non-crystalline InGaZnO4, O atom (neighbours Ga at 1.88 Å (which has 4 O), Ga at 1.90 Å (4 O), In at 2.12 Å (5 O); 2.72 Å from the defect) at an O vacancy (charge +1; the missing O was bonded to 2 In and 2 Ga; nearest metals In at 2.0 Å, Ga at 2.1 Å, Ga at 2.3 Å, In at 2.6 Å and Zn at 2.9 Å) / DFT-r2SCAN (remark: a learned potential made the glass; it may ionize in a larger cell; this form is never the stable one in HSE06) / N_s↑ − N_s↓ in the atom's PAW sphere 0.014 electrons / n_p↑ − n_p↓ within the atomic PAW sphere 0.065 electrons
a-GaZnO (Ga:Zn = 1:2), Ga atom (neighbours O at 1.79, 1.83 and 1.85 Å; nearest metal Ga at 2.88 Å; 1.65 Å from the defect) at an O vacancy (charge +1; the missing O was bonded to 3 Ga; nearest metals Ga at 1.6 Å, Ga at 1.9 Å, Ga at 2.4 Å, Zn at 3.5 Å and Zn at 3.7 Å) / HSE06 on r2SCAN geometries (remark: a learned potential made the glass; this form is never the stable one in HSE06) / N_s↑ − N_s↓ in the atom's PAW sphere 0.049 electrons / n_p↑ − n_p↓ within the atomic PAW sphere 0.080 electrons / d-orbital spin population in the atom's PAW sphere 0.015 electrons
amorphous Ga-Zn oxide (Ga:Zn = 1:5), O atom (neighbours Zn at 1.89 Å (which has 3 O), Ga at 1.89 Å (3 O), Zn at 2.08 Å (4 O), Zn at 2.10 Å (4 O); 2.57 Å from the defect) at an O vacancy (charge +1; the missing O was bonded to 1 Ga and 2 Zn; nearest metals Ga at 1.8 Å, Zn at 1.9 Å, Zn at 2.6 Å, Zn at 2.8 Å and Zn at 2.9 Å) / LAK on r2SCAN geometries (remark: a learned potential made the glass; this form is never the stable one in HSE06) / N_s↑ − N_s↓ in the atom's PAW sphere 0.007 electrons / n_p↑ − n_p↓ within the atomic PAW sphere 0.051 electrons
a-InGaO (In:Ga = 1:5), Ga atom (neighbours O at 1.81, 1.85, 1.85 and 1.87 Å; nearest metal Ga at 3.03 Å; 4.96 Å from the defect) at an O vacancy holding one H (charge 0; as H on metal; the missing O was bonded to 1 In and 3 Ga; nearest metals Ga at 1.9 Å, Ga at 2.1 Å, In at 2.3 Å, Ga at 2.3 Å and In at 3.5 Å) / LAK on r2SCAN geometries (remark: a learned potential made the glass; it may ionize in a larger cell; this form is never the stable one in HSE06) / N_s↑ − N_s↓ in the atom's PAW sphere 0.006 electrons / n_p↑ − n_p↓ within the atomic PAW sphere 0.006 electrons / d-orbital spin population in the atom's PAW sphere 0.001 electrons
non-crystalline Ga2O3, O atom (neighbours Ga at 1.77 Å (which has 4 O), Ga at 1.78 Å (3 O); 3.28 Å from the defect) at an O vacancy (charge +1; the missing O was bonded to 4 Ga; nearest metals Ga at 1.7 Å, Ga at 2.1 Å, Ga at 2.2 Å, Ga at 2.3 Å and Ga at 3.3 Å) / DFT-r2SCAN (remark: a learned potential made the glass; this form is never the stable one in HSE06) / N_s↑ − N_s↓ in the atom's PAW sphere 0.003 electrons / n_p↑ − n_p↓ within the atomic PAW sphere 0.048 electrons
a-InZnO (In:Zn = 5:1), O atom (neighbours In at 2.16 Å (which has 6 O), In at 2.17 Å (5 O), In at 2.30 Å (5 O), In at 2.34 Å (6 O); 3.08 Å from the defect) at an O vacancy (charge +1; the missing O was bonded to 1 In and 2 Zn; nearest metals Zn at 1.8 Å, In at 2.0 Å, Zn at 2.3 Å, In at 3.1 Å and In at 3.6 Å) / HSE06 on r2SCAN geometries (remark: a learned potential made the glass; it may ionize in a larger cell; this form is never the stable one in HSE06) / N_s↑ − N_s↓ in the atom's PAW sphere 0.006 electrons / n_p↑ − n_p↓ within the atomic PAW sphere 0.039 electrons
amorphous In-Ga-Zn oxide (In:Ga:Zn = 1:1:2), O atom (neighbours Zn at 1.88 Å (which has 3 O), Zn at 1.95 Å (4 O), In at 2.17 Å (6 O); H at 2.28 Å; 2.28 Å from the defect) with the most spin in its sphere at interstitial H (charge 0; as H on metal; nearest metals Zn at 1.7 Å, Zn at 2.0 Å, Ga at 2.6 Å, Ga at 3.3 Å and In at 3.3 Å) / LAK on r2SCAN geometries (remark: a learned potential made the glass; the structure isn't a minimum in HSE06; this form is never the stable one in HSE06) / N_s↑ − N_s↓ in the atom's PAW sphere 0.006 electrons / n_p↑ − n_p↓ within the atomic PAW sphere 0.278 electrons
amorphous multicomponent oxide with In, Ga and Zn cations in a mole ratio of 1:3:6, O atom (neighbours Ga at 1.83 Å (which has 3 O), Ga at 2.04 Å (5 O), In at 2.17 Å (5 O), Zn at 2.39 Å (5 O); 3.08 Å from the defect) at an O vacancy (charge +1; the missing O was bonded to 2 Ga and 1 Zn; nearest metals Ga at 1.7 Å, Ga at 1.8 Å, Zn at 2.6 Å, Zn at 3.2 Å and Ga at 3.3 Å) / HSE06 on r2SCAN geometries (remark: a learned potential made the glass; this form is never the stable one in HSE06) / N_s↑ − N_s↓ in the atom's PAW sphere 0.003 electrons / n_p↑ − n_p↓ within the atomic PAW sphere 0.065 electrons
amorphous multicomponent oxide with In, Ga and Zn cations in a mole ratio of 10:1:1, In atom (neighbours O at 2.08, 2.09, 2.14, 2.26 and 2.28 Å; nearest metal In at 3.20 Å; 2.19 Å from the defect) at an O vacancy (charge +1; the missing O was bonded to 4 In; nearest metals In at 2.2 Å, In at 2.2 Å, In at 2.3 Å, In at 2.3 Å and In at 3.4 Å) / LAK on r2SCAN geometries (remark: a learned potential made the glass; it may ionize in a larger cell; this form is never the stable one in HSE06) / N_s↑ − N_s↓ in the atom's PAW sphere 0.012 electrons / n_p↑ − n_p↓ within the atomic PAW sphere 0.013 electrons / d-orbital spin population in the atom's PAW sphere 0.005 electrons
amorphous In-Ga-Zn oxide (In:Ga:Zn = 3:1:1), In atom (neighbours O at 2.04, 2.11, 2.12, 2.13 and 2.46 Å; nearest metal In at 3.33 Å; 2.45 Å from the defect) at an O vacancy (charge +1; the missing O was bonded to 2 In, 1 Ga and 1 Zn; nearest metals Ga at 1.9 Å, In at 2.4 Å, In at 2.5 Å, Zn at 2.5 Å and In at 3.6 Å) / LAK on r2SCAN geometries (remark: a learned potential made the glass; it may ionize in a larger cell; this form is never the stable one in HSE06) / N_s↑ − N_s↓ in the atom's PAW sphere 0.005 electrons / n_p↑ − n_p↓ within the atomic PAW sphere -0.001 electrons / d-orbital spin population in the atom's PAW sphere 0.000 electrons
amorphous multicomponent oxide with In, Ga and Zn cations in a mole ratio of 1:2:1, In atom (neighbours O at 2.08, 2.09, 2.15, 2.28 and 2.31 Å; H at 2.03 Å; nearest metal In at 3.05 Å; 2.03 Å from the defect) with the most spin in its sphere at an O vacancy holding two H (charge +1; as H2; the missing O was bonded to 2 In, 1 Ga and 1 Zn; nearest metals Zn at 2.3 Å, In at 2.3 Å, In at 2.5 Å, Ga at 2.5 Å and In at 3.3 Å) / LAK on r2SCAN geometries (remark: a learned potential made the glass; this form is never the stable one in HSE06) / N_s↑ − N_s↓ in the atom's PAW sphere 0.046 electrons / n_p↑ − n_p↓ within the atomic PAW sphere 0.042 electrons / d-orbital spin population in the atom's PAW sphere 0.014 electrons
amorphous multicomponent oxide with In, Ga and Zn cations in a mole ratio of 1:1:4, O atom (neighbours Zn at 2.05 Å (which has 5 O), Zn at 2.05 Å (4 O), In at 2.15 Å (5 O), In at 2.22 Å (4 O); 2.39 Å from the defect) at an O vacancy (charge +1; the missing O was bonded to 2 In and 2 Zn; nearest metals In at 1.7 Å, Zn at 2.0 Å, Zn at 2.3 Å, Ga at 3.0 Å and In at 3.1 Å) / LAK on r2SCAN geometries (remark: a learned potential made the glass; this form is never the stable one in HSE06) / N_s↑ − N_s↓ in the atom's PAW sphere 0.005 electrons / n_p↑ − n_p↓ within the atomic PAW sphere 0.059 electrons
amorphous Ga-Zn oxide (Ga:Zn = 2:1), Ga atom (neighbours O at 1.89, 1.89 and 1.91 Å; nearest metal Ga at 2.78 Å; 1.73 Å from the defect) with the most spin in its sphere at an O vacancy (charge +1; the missing O was bonded to 2 Ga and 1 Zn; nearest metals Zn at 1.6 Å, Ga at 1.7 Å, Ga at 2.7 Å, Ga at 3.2 Å and Ga at 3.5 Å) / LAK on r2SCAN geometries (remark: a learned potential made the glass; this form is never the stable one in HSE06) / N_s↑ − N_s↓ in the atom's PAW sphere 0.123 electrons / n_p↑ − n_p↓ within the atomic PAW sphere 0.116 electrons / d-orbital spin population in the atom's PAW sphere 0.002 electrons
amorphous multicomponent oxide with In, Ga and Zn cations in a mole ratio of 2:1:3, O atom (neighbours Ga at 1.86 Å (which has 3 O), Zn at 2.02 Å (5 O), In at 2.39 Å (6 O), In at 2.41 Å (6 O); 2.91 Å from the defect) at an O vacancy (charge +1; the missing O was bonded to 1 In, 1 Ga and 2 Zn; nearest metals Ga at 1.8 Å, Zn at 2.2 Å, Zn at 2.3 Å, In at 2.5 Å and Zn at 3.5 Å) / HSE06 on r2SCAN geometries (remark: a learned potential made the glass; this form is never the stable one in HSE06) / N_s↑ − N_s↓ in the atom's PAW sphere 0.005 electrons / n_p↑ − n_p↓ within the atomic PAW sphere 0.055 electrons
a-InZnO (In:Zn = 1:5), O atom (neighbours Zn at 1.92 Å (which has 3 O), Zn at 1.95 Å (4 O), Zn at 1.97 Å (4 O), Zn at 2.11 Å (4 O); 3.3 Å from the defect) at an O vacancy holding one H (charge 0; as H on metal; the missing O was bonded to 2 In and 1 Zn; nearest metals In at 2.3 Å, Zn at 2.5 Å, Zn at 2.6 Å, In at 2.7 Å and In at 2.8 Å) / LAK on r2SCAN geometries (remark: a learned potential made the glass; the structure isn't a minimum in HSE06; this form is never the stable one in HSE06) / N_s↑ − N_s↓ in the atom's PAW sphere 0.003 electrons / n_p↑ − n_p↓ within the atomic PAW sphere 0.049 electrons
amorphous multicomponent oxide with In, Ga and Zn cations in a mole ratio of 2:3:1, In atom (neighbours O at 2.11, 2.23, 2.23, 2.26, 2.29 and 2.33 Å; nearest metal Zn at 3.18 Å; 4.82 Å from the defect) at an O vacancy (charge +1; the missing O was bonded to 2 In and 2 Ga; nearest metals Ga at 1.9 Å, In at 2.0 Å, In at 2.6 Å, Ga at 2.7 Å and Zn at 3.0 Å) / LAK on r2SCAN geometries (remark: a learned potential made the glass; this form is never the stable one in HSE06) / N_s↑ − N_s↓ in the atom's PAW sphere 0.001 electrons / n_p↑ − n_p↓ within the atomic PAW sphere 0.000 electrons / d-orbital spin population in the atom's PAW sphere 0.000 electrons
a-GaZnO (Ga:Zn = 1:1), O atom (neighbours Ga at 1.83 Å (which has 3 O), Ga at 1.85 Å (4 O), Zn at 1.91 Å (4 O); 2.95 Å from the defect) at an O vacancy (charge +1; the missing O was bonded to 1 Ga and 2 Zn; nearest metals Ga at 1.8 Å, Zn at 2.1 Å, Zn at 2.2 Å, Ga at 2.9 Å and Ga at 3.3 Å) / DFT-r2SCAN (remark: a learned potential made the glass; this form is never the stable one in HSE06) / N_s↑ − N_s↓ in the atom's PAW sphere 0.011 electrons / n_p↑ − n_p↓ within the atomic PAW sphere 0.047 electrons
amorphous multicomponent oxide with In, Ga and Zn cations in a mole ratio of 2:1:2, Zn atom (neighbours O at 1.86, 1.90 and 1.97 Å; nearest metal Ga at 2.83 Å; 2.01 Å from the defect) at an O vacancy (charge +1; the missing O was bonded to 1 In, 1 Ga and 1 Zn; nearest metals Ga at 1.7 Å, Zn at 2.0 Å, In at 2.1 Å, In at 3.3 Å and Zn at 3.4 Å) / LAK on r2SCAN geometries (remark: a learned potential made the glass; the structure isn't a minimum in HSE06; this form is never the stable one in HSE06) / N_s↑ − N_s↓ in the atom's PAW sphere 0.003 electrons / n_p↑ − n_p↓ within the atomic PAW sphere 0.027 electrons / d-orbital spin population in the atom's PAW sphere 0.023 electrons
a-GaZnO (Ga:Zn = 5:1), Ga atom (neighbours O at 1.84, 1.84 and 1.94 Å; nearest metal Ga at 3.01 Å; 1.75 Å from the defect) with the most spin in its sphere at an O vacancy (charge +1; the missing O was bonded to 3 Ga; nearest metals Ga at 1.8 Å, Ga at 1.9 Å, Ga at 2.9 Å, Zn at 3.7 Å and Ga at 3.7 Å) / LAK on r2SCAN geometries (remark: a learned potential made the glass; this form is never the stable one in HSE06) / N_s↑ − N_s↓ in the atom's PAW sphere 0.160 electrons / n_p↑ − n_p↓ within the atomic PAW sphere 0.122 electrons / d-orbital spin population in the atom's PAW sphere -0.004 electrons
a-InZnO (In:Zn = 1:1), Zn atom (neighbours O at 1.97, 1.98, 2.04, 2.06 and 2.15 Å; nearest metal Zn at 2.81 Å; 3.72 Å from the defect) at interstitial H (charge 0; as H on metal; nearest metals Zn at 1.8 Å, Zn at 1.8 Å, In at 3.6 Å, In at 3.6 Å and Zn at 3.6 Å) / LAK on r2SCAN geometries (remark: a learned potential made the glass; this form is never the stable one in HSE06) / N_s↑ − N_s↓ in the atom's PAW sphere -0.001 electrons / n_p↑ − n_p↓ within the atomic PAW sphere 0.000 electrons / d-orbital spin population in the atom's PAW sphere 0.005 electrons
a-InGaO (In:Ga = 1:1), In atom (neighbours O at 2.04, 2.16, 2.16 and 2.17 Å; nearest metal Ga at 3.41 Å; 2.03 Å from the defect) at an O vacancy (charge +1; the missing O was bonded to 3 In; nearest metals In at 2.0 Å, In at 2.0 Å, In at 2.4 Å, Ga at 3.2 Å and In at 3.5 Å) / LAK on r2SCAN geometries (remark: a learned potential made the glass; this form is never the stable one in HSE06) / N_s↑ − N_s↓ in the atom's PAW sphere 0.047 electrons / n_p↑ − n_p↓ within the atomic PAW sphere 0.027 electrons / d-orbital spin population in the atom's PAW sphere 0.006 electrons
amorphous multicomponent oxide with In, Ga and Zn cations in a mole ratio of 5:1:3, In atom (neighbours O at 2.08, 2.15, 2.16, 2.18 and 2.19 Å; nearest metal Zn at 3.16 Å; 5.02 Å from the defect) at an O vacancy (charge +1; the missing O was bonded to 2 In, 1 Ga and 1 Zn; nearest metals In at 2.1 Å, Zn at 2.3 Å, In at 2.6 Å, In at 3.2 Å and Ga at 3.2 Å) / HSE06 on r2SCAN geometries (remark: a learned potential made the glass; it may ionize in a larger cell; this form is never the stable one in HSE06) / N_s↑ − N_s↓ in the atom's PAW sphere 0.005 electrons / n_p↑ − n_p↓ within the atomic PAW sphere 0.000 electrons / d-orbital spin population in the atom's PAW sphere 0.000 electrons
a-InGaO (In:Ga = 2:1), O atom (neighbours Ga at 1.86 Å (which has 4 O), Ga at 1.91 Å (5 O), In at 2.32 Å (6 O); 2.77 Å from the defect) at an O vacancy (charge +1; the missing O was bonded to 2 In and 2 Ga; nearest metals Ga at 1.8 Å, Ga at 1.9 Å, In at 2.6 Å, In at 2.9 Å and Ga at 3.4 Å) / LAK on r2SCAN geometries (remark: a learned potential made the glass; this form is never the stable one in HSE06) / N_s↑ − N_s↓ in the atom's PAW sphere 0.004 electrons / n_p↑ − n_p↓ within the atomic PAW sphere 0.054 electrons
amorphous In-Ga-Zn oxide (In:Ga:Zn = 3:1:2), In atom (neighbours O at 2.05, 2.09, 2.12, 2.32, 2.38 and 2.48 Å; nearest metal Zn at 3.13 Å; 4.02 Å from the defect) at an O vacancy (charge +1; the missing O was bonded to 1 In, 1 Ga and 2 Zn; nearest metals Ga at 1.8 Å, In at 2.0 Å, Zn at 2.6 Å, Zn at 2.8 Å and Zn at 2.9 Å) / LAK on r2SCAN geometries (remark: a learned potential made the glass; the structure isn't a minimum in HSE06; this form is never the stable one in HSE06) / N_s↑ − N_s↓ in the atom's PAW sphere 0.003 electrons / n_p↑ − n_p↓ within the atomic PAW sphere 0.003 electrons / d-orbital spin population in the atom's PAW sphere 0.002 electrons
amorphous In-Ga-Zn oxide (In:Ga:Zn = 2:1:1), H atom (neighbours Zn at 1.68 Å (which has 3 O), Ga at 1.70 Å (4 O); nearest O at 2.44 and 2.52 Å; H at 1.94 Å) at an O vacancy holding two H (charge +1; as two H on metals; the missing O was bonded to 1 In, 1 Ga and 1 Zn; nearest metals Zn at 1.7 Å, Ga at 2.0 Å, In at 2.3 Å, Ga at 2.8 Å and Zn at 3.6 Å) / DFT-r2SCAN (remark: a learned potential made the glass; the structure isn't a minimum in HSE06; this form is never the stable one in HSE06) / N_s↑ − N_s↓ in the atom's PAW sphere 0.098 electrons
amorphous In-Zn oxide (In:Zn = 1:3), In atom (neighbours O at 2.12, 2.16, 2.21 and 2.24 Å; nearest metal Zn at 3.02 Å; 1.76 Å from the defect) with the most spin in its sphere at an O vacancy (charge +1; the missing O was bonded to 2 In and 2 Zn; nearest metals In at 1.8 Å, Zn at 2.3 Å, In at 2.6 Å, Zn at 3.2 Å and Zn at 3.3 Å) / HSE06 on r2SCAN geometries (remark: a learned potential made the glass; it may ionize in a larger cell; this form is never the stable one in HSE06) / N_s↑ − N_s↓ in the atom's PAW sphere 0.155 electrons / n_p↑ − n_p↓ within the atomic PAW sphere 0.084 electrons / d-orbital spin population in the atom's PAW sphere 0.004 electrons
amorphous multicomponent oxide with In, Ga and Zn cations in a mole ratio of 5:1:6, Zn atom (neighbours O at 1.95, 1.96 and 1.97 Å; H at 1.75 and 1.85 Å; nearest metal Zn at 3.01 Å; 1.75 Å from the defect) at an O vacancy holding two H (charge +1; as two H on metals; the missing O was bonded to 4 Zn; nearest metals Zn at 1.8 Å, Zn at 1.9 Å, Zn at 1.9 Å, Zn at 2.1 Å and Ga at 3.5 Å) / HSE06 on r2SCAN geometries (remark: a learned potential made the glass; the structure isn't a minimum in HSE06; this form is never the stable one in HSE06) / N_s↑ − N_s↓ in the atom's PAW sphere -0.011 electrons / n_p↑ − n_p↓ within the atomic PAW sphere -0.004 electrons / d-orbital spin population in the atom's PAW sphere 0.060 electrons
a-InGaO (In:Ga = 1:2), O atom (neighbours Ga at 1.86 Å (which has 4 O), Ga at 1.91 Å (4 O), Ga at 2.04 Å (4 O); 2.67 Å from the defect) at an O vacancy holding one H (charge 0; as H on metal; the missing O was bonded to 2 In and 1 Ga; nearest metals In at 1.8 Å, Ga at 1.9 Å, In at 2.4 Å, Ga at 3.2 Å and Ga at 3.3 Å) / LAK on r2SCAN geometries (remark: a learned potential made the glass; it may ionize in a larger cell; this form is never the stable one in HSE06) / N_s↑ − N_s↓ in the atom's PAW sphere 0.006 electrons / n_p↑ − n_p↓ within the atomic PAW sphere 0.037 electrons
amorphous multicomponent oxide with In, Ga and Zn cations in a mole ratio of 3:2:1, O atom (neighbours Ga at 1.86 Å (which has 4 O), In at 2.13 Å (4 O), In at 2.44 Å (6 O), In at 2.44 Å (6 O); 2.93 Å from the defect) at an O vacancy (charge +1; the missing O was bonded to 3 In and 1 Ga; nearest metals In at 1.9 Å, In at 2.3 Å, In at 2.5 Å, Ga at 2.8 Å and In at 3.8 Å) / HSE06 on r2SCAN geometries (remark: a learned potential made the glass; it may ionize in a larger cell; this form is never the stable one in HSE06) / N_s↑ − N_s↓ in the atom's PAW sphere 0.006 electrons / n_p↑ − n_p↓ within the atomic PAW sphere 0.058 electrons